As₂Ca₄Cs₃RbSb₂ (space group I4mm, No. 107)
functional: DFT-HSE06
remark: doubtful: it includes the strain energy of another functional's geometry
energy of mixing from Cs2Ca2AsSb and Rb2Ca2AsSb in the P4mm structure: 1.824 meV/atom